When hexagonal Ge₃Si (#187) (uniaxial strain ∥ [0001]: -3%) is calculated with PET-OMAD-S (machine-learned potential), the strain energy is 8.515 meV/atom and the uniaxial normal stress (compression negative) is -4.209 GPa. When orthorhombic AlNbO₄ (#65) (under biaxial strain of +2% in the (001) plane, other dimensions fixed) is calculated with PET-OMat-S (machine-learned potential), the strain energy is 11.44 meV/atom and the average in-plane normal stress (+ tensile, − compressive) is 8.126 GPa. When TiO2 (P3221) (+0.8% biaxial strain in the (0001) plane) is calculated with PW91, the strain energy is 0.526 meV/atom and the average in-plane normal stress (+ tensile, − compressive) is 0.528 GPa. We ran GFN1-xTB (tight binding) on trigonal InGaN₂ (#156) (under biaxial strain of +3% in the (112̄0) plane, other dimensions fixed) and found that its strain energy is 16.47 meV/atom and its average in-plane normal stress (+ tensile, − compressive) is 5.511 GPa.